DFT results

compound, symmetry, system, functional, remark, result
HfZrO4 (HZO), "Pc, #7", "Fe_Hf center, μ_tot(q = +2) = 4 μB, μ_tot(q = +1) = 5 μB, q = +1 in a metastable atomic configuration", r²SCAN, the same atoms are lower as another defect; a lower electronic state was found; such energies were too low in their lab check, vertical emission energy if radiative (electron capture at charge +2) 2.80 eV
zinc-blende GaSb, F-43m, "Cu on Ga's site, net spin 1 μB at charge -1 and 0 μB at charge -2", DD-r2SCAN, depends on the cell's size; such values missed their lab check, vertical emission energy if radiative (electron capture at charge -1) 0.40 eV; vertical photoionization energy (electron release from charge -2) 0.46 eV; vertical emission energy if radiative (hole capture at charge -2) 0.25 eV; vertical photoionization energy (hole release from charge -1) 0.31 eV
quartz (silica), "P3_221, #154", "nearest-neighbor F_i–N_O pair, total magnetic moment 1 μB for q = +1 and 0 μB for q = 0", HISS, such values missed their lab check, vertical emission energy if radiative (electron capture at charge +1) 4.95 eV; vertical photoionization energy (electron release from charge 0) 8.23 eV; vertical emission energy if radiative (hole capture at charge 0) 0.74 eV; vertical photoionization energy (hole release from charge +1) 4.02 eV
diamond cubic silicon, "Fd-3m, #227", "nearest-neighbor Ge_Si–Au_Si pair, μ_tot(q = 0) = 3 μB, μ_tot(q = -1) = 2 μB, q = -1 in a metastable atomic configuration", DD-r2SCAN, the spin is unsure; the pair isn't bound at some charges; such values missed their lab check, vertical emission energy if radiative (electron capture at charge 0) 0.25 eV; vertical photoionization energy (electron release from charge -1) 0.54 eV; vertical emission energy if radiative (hole capture at charge -1) 0.60 eV; vertical photoionization energy (hole release from charge 0) 0.90 eV
3C-silicon carbide, -, "Mg_Si center, total magnetic moment 1 μB for q = -1 and 0 μB for q = -2", HSE, such energies were too low in their lab check, vertical emission energy if radiative (electron capture at charge -1) 0.54 eV; vertical photoionization energy (electron release from charge -2) 1.34 eV; vertical emission energy if radiative (hole capture at charge -2) 0.89 eV; vertical photoionization energy (hole release from charge -1) 1.69 eV
β-Si3N4, P63/m, "Mg on Si's site next to Si on N's site, on the N site with 3 Si neighbours at a mean 1.73 Å, net spin 1 μB at charge +2 and 0 μB at charge +1, in a metastable form at charge +2", r²SCAN, such energies were too low in their lab check, vertical emission energy if radiative (electron capture at charge +2) 2.87 eV; vertical photoionization energy (hole release from charge +2) 2.12 eV
zinc blende ZnS, -, "Co_Zn center, total magnetic moment 3 μB for q = 0 and 2 μB for q = -1", DD-r2SCAN, such values missed their lab check, vertical emission energy if radiative (electron capture at charge 0) 0.38 eV; vertical photoionization energy (electron release from charge -1) 0.93 eV; vertical emission energy if radiative (hole capture at charge -1) 3.00 eV; vertical photoionization energy (hole release from charge 0) 3.55 eV
bixbyite indium oxide, -, "nearest-neighbor V_O–V_In pair, on In bonded to 6 O at 2.19 Å on average, magnetization 1 μB per cell at charge +2 and 0 μB per cell at charge +1", HISS, one charge is never the lowest (negative U); the host also self-traps holes; such values missed their lab check, vertical emission energy if radiative (hole capture at charge +1) 0.50 eV
wurtzite GaN, P63mc, "Mg on Ga's site next to a vacancy of Ga, net spin 0 μB at charge 0 and 1 μB at charge -1, in a metastable form at charge -1", HSE, a lower electronic state was found; such energies were too low in their lab check, vertical emission energy if radiative (electron capture at charge 0) 0.30 eV; vertical photoionization energy (electron release from charge -1) 2.36 eV; vertical emission energy if radiative (hole capture at charge -1) 0.86 eV; vertical photoionization energy (hole release from charge 0) 2.91 eV
monoclinic HfO2, P21/c, "Ti on Hf's site next to interstitial H, net spin 0 μB at charge +1 and 1 μB at charge 0, in a metastable form at charge +1", HISS, the host also self-traps holes; such values missed their lab check, vertical emission energy if radiative (hole capture at charge 0) 2.33 eV; vertical photoionization energy (hole release from charge +1) 4.61 eV
tetragonal rutile tin dioxide, -, "Au_Sn center, total magnetic moment 0 μB for q = +1 and 1 μB for q = 0", HISS, such values missed their lab check, vertical emission energy if radiative (electron capture at charge +1) 0.39 eV; vertical photoionization energy (electron release from charge 0) 2.99 eV; vertical emission energy if radiative (hole capture at charge 0) 1.06 eV; vertical photoionization energy (hole release from charge +1) 3.66 eV
hexagonal La2O3, P-3m1, "vanadium (V, which isn't a vacancy) on La's site, net spin 1 μB at charge +3 and 0 μB at charge +2", HSE, such energies were too low in their lab check, vertical emission energy if radiative (electron capture at charge +3) 3.58 eV
α-Al2O3, R-3c, "C on O's site next to a vacancy of O, net spin 0 μB at charge +2 and 1 μB at charge +1, in a metastable form at charge +1", DD-r2SCAN, it has rearranged away from the named sites; a lower electronic state was found; such values missed their lab check, vertical emission energy if radiative (electron capture at charge +2) 2.60 eV; vertical photoionization energy (electron release from charge +1) 8.18 eV; vertical emission energy if radiative (hole capture at charge +1) 1.97 eV; vertical photoionization energy (hole release from charge +2) 7.55 eV
C (carbon), "Fd-3m, #227", "nearest-neighbor H_i–As_C pair, μ_tot(q = +1) = 1 μB, μ_tot(q = 0) = 0 μB, q = 0 in a metastable atomic configuration", HSE, the pair isn't bound at some charges; such energies were too low in their lab check, vertical emission energy if radiative (electron capture at charge +1) 2.30 eV; vertical photoionization energy (electron release from charge 0) 2.78 eV; vertical emission energy if radiative (hole capture at charge 0) 2.52 eV; vertical photoionization energy (hole release from charge +1) 2.99 eV
baddeleyite (zirconia), -, "Cu_Zr center, total magnetic moment 1 μB for q = -2 and 0 μB for q = -3", DD-r2SCAN, such values missed their lab check, vertical emission energy if radiative (electron capture at charge -2) 0.21 eV; vertical photoionization energy (electron release from charge -3) 2.42 eV
HfSiO4 (hafnium silicate), "I4_1/amd, #141", "N_O center, μ_tot(q = +3) = 2 μB, μ_tot(q = +2) = 1 μB, q = +2 in a metastable atomic configuration", DD-r2SCAN, one charge is never the lowest (negative U); the same atoms are lower as another defect; the spin is unsure; such values missed their lab check, vertical emission energy if radiative (electron capture at charge +3) 4.06 eV; vertical photoionization energy (electron release from charge +2) 7.97 eV; vertical emission energy if radiative (hole capture at charge +2) 0.62 eV; vertical photoionization energy (hole release from charge +3) 4.53 eV
zinc-blende GaP, F-43m, "vacancy of P, net spin 1 μB at charge 0 and 0 μB at charge -1", r²SCAN, one charge is never the lowest (negative U); such energies were too low in their lab check, vertical emission energy if radiative (electron capture at charge 0) 0.30 eV; vertical photoionization energy (electron release from charge -1) 1.49 eV; vertical emission energy if radiative (hole capture at charge -1) 0.36 eV; vertical photoionization energy (hole release from charge 0) 1.55 eV
tetragonal strontium titanate, "I4/mcm, #140", "Os_Ti center, total magnetic moment 2 μB for q = +2 and 3 μB for q = +1", r²SCAN, depends on the cell's size; may include a distortion of the host itself; such energies were too low in their lab check, vertical emission energy if radiative (electron capture at charge +2) 0.67 eV; vertical photoionization energy (electron release from charge +1) 2.17 eV; vertical emission energy if radiative (hole capture at charge +1) 0.13 eV; vertical photoionization energy (hole release from charge +2) 1.63 eV
rutile germanium dioxide, "P4_2/mnm, #136", "W_Ge center, total magnetic moment 0 μB for q = +2 and 1 μB for q = +1", DD-r2SCAN, such values missed their lab check, vertical emission energy if radiative (electron capture at charge +2) 2.10 eV; vertical photoionization energy (electron release from charge +1) 3.96 eV; vertical emission energy if radiative (hole capture at charge +1) 1.04 eV; vertical photoionization energy (hole release from charge +2) 2.90 eV
zinc-blende InP, F-43m, "Tc on In's site, net spin 1 μB at charge +1 and 0 μB at charge 0", DD-r2SCAN, such values missed their lab check, vertical emission energy if radiative (electron capture at charge +1) 0.91 eV; vertical photoionization energy (electron release from charge 0) 1.11 eV; vertical emission energy if radiative (hole capture at charge 0) 0.37 eV; vertical photoionization energy (hole release from charge +1) 0.56 eV
fluorite calcium fluoride, -, "F_i center, total magnetic moment 0 μB for q = +1 and 1 μB for q = 0", HSE, the spin is unsure; may be a broken-symmetry spin state; such energies were too low in their lab check, vertical emission energy if radiative (electron capture at charge +1) 5.88 eV; vertical photoionization energy (hole release from charge +1) 3.56 eV
MgO (magnesium oxide), "Fm-3m, #225", "Ni_Mg center, total magnetic moment 0 μB for q = +2 and 1 μB for q = +1", HISS, a lower electronic state was found; such values missed their lab check, vertical emission energy if radiative (electron capture at charge +2) 5.42 eV; vertical photoionization energy (hole release from charge +2) 2.39 eV
wurtzite AlN, P63mc, "Mg on Al's site next to a vacancy of Al, net spin 3 μB at charge -1 and 2 μB at charge -2", HISS, the spin is unsure; the pair isn't bound at some charges; such values missed their lab check, vertical emission energy if radiative (electron capture at charge -1) 3.02 eV; vertical photoionization energy (electron release from charge -2) 4.66 eV; vertical emission energy if radiative (hole capture at charge -2) 1.96 eV; vertical photoionization energy (hole release from charge -1) 3.60 eV
beta-gallium oxide, "C2/m, #12", "nearest-neighbor V_O–Be_Ga pair, Ga site: 6-fold O coordination, mean distance 2.00 Å, O site: 3-fold Ga coordination, mean distance 1.87 Å, net moment 1 μB (q = 0) and 0 μB (q = -1), metastable geometry for q = 0", HSE, one charge is never the lowest (negative U); such energies were too low in their lab check, vertical emission energy if radiative (electron capture at charge 0) 0.44 eV; vertical photoionization energy (electron release from charge -1) 3.10 eV
diamond-cubic germanium, "Fd-3m, #227", "nearest-neighbor O_i–N_Ge pair, total magnetic moment 0 μB for q = +1 and 1 μB for q = 0", r²SCAN, depends on the cell's size; such energies were too low in their lab check, vertical emission energy if radiative (electron capture at charge +1) 0.28 eV; vertical photoionization energy (hole release from charge +1) 0.17 eV
zinc-blende CdTe, F-43m, "Ta on Cd's site, net spin 0 μB at charge +3 and 1 μB at charge +2", HISS, such values missed their lab check, vertical emission energy if radiative (electron capture at charge +3) 1.33 eV; vertical photoionization energy (hole release from charge +3) 0.52 eV